{"compound": "a-InGaZnO (In:Ga:Zn = 1:3:2)", "system": "O atom (bonded to 2 In and 2 Ga; 2.93 Å from the defect) at interstitial H (charge +1; as a hydroxyl; nearest metals Ga at 2.5 Å, Ga at 2.5 Å, Ga at 3.3 Å, Zn at 3.4 Å and Ga at 3.5 Å)", "method": "r²SCAN", "remark": "not checked against measurements; a learned potential made the glass; without the cell's charged background, about 0.2 eV higher per unit of positive charge; with the core hole its sign may differ", "initial-state O 1s core-level binding energy shift relative to the O average in the defect-free film [eV]": 0.60, "initial-state oxygen 1s core-electron binding energy minus that of the same atom without the defect [eV]": 0.20}
{"compound": "a-InGaZnO (In:Ga:Zn = 2:1:1)", "system": "metal with a share of the trapped electrons at an O vacancy holding one H (charge -1; with two electrons trapped on metals)", "method": "LAK ΔSCF on r²SCAN geometries", "remark": "not checked against measurements; a learned potential made the glass; without the cell's charged background, about 0.2 eV higher per unit of positive charge; most sites may ionize in a larger cell; some sites aren't minima in HSE06; some sites include a lasting rearrangement of the glass; most sites are probably less stable than at charge +1", "avg. ΔBE(Ga 2p) (21 Ga sites, vs. mean Ga BE of the defect-free film) [eV]": -0.47, "Ga 2p XPS binding-energy shift from the element's average in the defect-free film (lowest of 21 sites occupied by Ga) [eV]": -1.13, "highest Ga 2p core-level shift among 21 Ga sites, relative to the mean Ga 2p binding energy of the defect-free film [eV]": 0.04, "mean Ga 2p core-level binding-energy shift over the 16 sites bonded to 3 O (relative to the Ga mean in the defect-free film) [eV]": -0.56, "mean Ga 2p core-level binding-energy shift over the 3 sites bonded to 4 O (relative to the Ga mean in the defect-free film) [eV]": -0.21, "avg. ΔBE(In 3d) (33 In sites, vs. mean In BE of the defect-free film) [eV]": -0.50}
{"compound": "bare Pt(111)", "system": "surface Pt atom (bonded to 9 Pt, and to O of the adsorbate; 0.1 Å above the adsorbate-free surface's top heavy atom; one of 3 alike) beside adsorbed atomic O, coverage 0.94 per nm²", "method": "PBEsol ΔSCF on r²SCAN+rVV10 geometries", "Pt 4f7/2 binding energy (referenced to the Fermi level, calibrated to one measured line) [eV]": 71.20, "Pt 4f7/2 chemical shift referenced to the substrate's own Pt 4f7/2 line [eV]": 0.14}
{"compound": "zinc-blende aluminium arsenide", "space_group": "F-43m", "system": "vacancy–hydrogen defect pair (V_Al–H_i), charge 0, C3v symmetry, local vibrational mode: the 2nd highest of 2, a bend or wag of H across its bond to As, 2-fold degenerate", "method": "r²SCAN", "remark": "the ground state's spin is unsure", "fractional contribution of the defect's hydrogen atom to the kinetic energy of the mode": 0.93}
{"compound": "initially bare Rh(100), after adsorbing 10.5 I per nm²", "system": "reaction HI(g) → I(surface) + 1/2 H2(g), 1.15 nm² cell", "method": "r²SCAN+rVV10", "remark": "this method missed its lab check; a rebuilt layer, which a real surface needn't reach; its electronic state is in doubt; r2SCAN+rVV10's magnetism here may be an artefact", "average ΔE of reaction over the coverage range from zero to the present coverage [eV]": -1.76}
{"compound": "Ti3SiC2", "space_group": "P63/mmc", "system": "Ge on Si's site", "method": "RPBE on r²SCAN geometries", "remark": "not checked against measurements", "defect formation energy of dissolved Ge, chemical potentials fixed by bulk Ge and bulk Si [eV]": -0.07}
{"compound": "rhodium monosilicide", "space_group": "Pnma", "system": "carbon interstitial (C_i), most stable site, C taken from CH4 with release of H2", "method": "PBEsol on rescaled r²SCAN geometries", "remark": "not checked against measurements", "solution energy E_sol excluding zero-point energy [eV]": 4.62, "impurity solution energy after r2SCAN zero-point correction [eV]": 4.09}
{"compound": "gaseous Ni(MeCp)", "system": "name: (methylcyclopentadienyl)nickel", "method": "binary-encounter-Bethe (BEB) theory on Hartree-Fock orbitals with an ωB97M-V threshold", "remark": "not checked against measurements", "Maxwell-averaged electron ionisation rate coefficient ⟨σv⟩ at Te = 2 eV [m³/s]": 1.2e-15, "Maxwell-averaged electron ionisation rate coefficient ⟨σv⟩ at Te = 3 eV [m³/s]": 6e-15}
{"compound": "gaseous SeMe(NEt2)", "system": "name: (diethylamido)(methyl)selenium", "method": "CCSD(T)//ωB97X-D3(BJ)", "remark": "not checked against measurements", "vertical ionization energy [eV]": 8.24, "adiabatic EA with the anion optimized to a complex of weakly interacting fragments [eV]": 0.13, "anion VDE (anion is a weakly bound complex of fragments) [eV]": 2.24}
{"compound": "beta-Si3N4", "space_group": "P63/m", "system": "Si on N's site next to interstitial H, on the N site with 3 Si neighbours at a mean 1.74 Å, net spin 1 μB at charge -1 and 0 μB at charge -2, in a metastable form at charge -1", "method": "HSE06 + one-dimensional multiphonon theory", "remark": "one charge is never the lowest (negative U); the pair isn't bound at some charges; depends on where the coupling is taken; such values missed their lab check badly, and real capture can be far faster", "σn (direct multiphonon, 300 K, q = -1) [cm²]": 2.5e-19, "σn (direct multiphonon, 150 K, q = -1) [cm²]": 1.7e-20, "σn (direct multiphonon, 450 K, q = -1) [cm²]": 1.2e-18, "direct multiphonon electron capture coefficient at room temperature for the defect in charge state -1 [cm³/s]": 3.5e-12, "apparent activation energy for thermally activated electron capture, from σn(T) near 300 K, capture at charge -1 [eV]": 0.10}
{"compound": "equilibrium [Fe(H2O)6]³⁺ + C6H6NO6³⁻ ⇌ [Fe(C6H6NO6)(H2O)2] + 4 H2O in aqueous solution", "system": "ligand, in any protonation state: nitrilotriacetate", "method": "ωB97M-V/SMD//B3LYP-D4 with no outer waters", "remark": "this method missed its lab check; the method's mean absolute error on like measurements is 9.3 log units", "log K for binding at 25 °C": 50.3, "standard reaction Gibbs energy at 25 °C [kJ mol⁻¹]": -287.0}
{"compound": "adsorbate-free Ru(0001)", "system": "band of the symmetric C-H stretch of CH3 bonded to N (3 modes per cell) at the reacting site after the step Ta(NMe2)5 → Ta(NMe2)4* + NMe2*, 1.0 nm² cell", "method": "r²SCAN+rVV10", "remark": "such values missed their lab check in r2SCAN+rVV10; the product may have lower forms", "intensity-weighted band center in the harmonic approximation [cm⁻¹]": 2913, "anharmonic wavenumber estimated from a Morse potential [cm⁻¹]": 2780, "harmonic frequency with H replaced by D [cm⁻¹]": 2097}
{"compound": "an extra F atom in amorphous Ru37Ta37N26", "system": "in one cell, at the highest saddle of the easiest endless path, with nearby atoms Ta 2.07, Ta 2.12, Ru 2.17 Å away, without zero-point energy", "method": "PBEsol on rescaled r²SCAN geometries", "remark": "not checked against measurements; a most stable site has a host atom moved to another place, and a lower one may have been missed; for H in metallic glasses such barriers are mostly above the measured ones; a learned potential made the glass", "diffusion barrier [eV]": 2.62}
{"compound": "the reaction CH3NC(CH2)NCH2* → CH3NC(CH2)N* + CH2* on Al/Cu-terminated θ-CuAl2(101)", "method": "harmonic transition-state theory on RPBE//rev-vdW-DF2", "log10 of the forward rate coefficient in s⁻¹ at 200 °C": 1.1, "log10 of the forward rate coefficient in s⁻¹ at 300 °C": 3.3, "log10 of the forward rate coefficient in s⁻¹ at 400 °C": 4.9}
{"compound": "SiH2(NHtBu)2 adsorbed on Si(100)-(2×1), with one NH2 and one H on each dimer, and every NH2 on the same side of the row", "system": "coverage 0.42 per nm², intact", "method": "HSE06-D3//r²SCAN+rVV10", "remark": "not checked against measurements", "E_ads (negative for stable adsorption) [eV]": -0.77}
{"compound": "a-GaZnO (Ga:Zn = 5:1)", "system": "Ga atom (bonded to 4 O; 3.94 Å from the defect) (the lower in shift of 2 such) at an O vacancy (charge +2; the missing O was bonded to 3 Ga; nearest metals Ga at 2.1 Å, Ga at 2.6 Å, Ga at 2.7 Å, Ga at 2.9 Å and Ga at 3.8 Å)", "method": "r²SCAN", "remark": "not checked against measurements; a learned potential made the glass; includes a lasting rearrangement of the glass; without the cell's charged background, about 0.2 eV higher per unit of positive charge; with the core hole its sign may differ", "initial-state Ga 1s core-level binding energy shift relative to the Ga average in the defect-free film [eV]": 0.43, "initial-state gallium 1s core-electron binding energy minus that of the same atom without the defect [eV]": 0.36}